Computed values

Formula & Case & Theory & Remark & Em^SIA along [21̄1̄0] for Ru [eV] & Em^SIA along [011̄0] for Ru [eV] \\
\hline
Ru self-diffusion along the coincidence interface of Ru(0001) with two sheets of graphene & matched at 13:16 surface cells, rotated by 13.9°, graphene strained by -1% and -1% & r2SCAN+rVV10 & the same calculation in r2SCAN missed its lab check; an idealized interface & 1.30 & 1.30 \\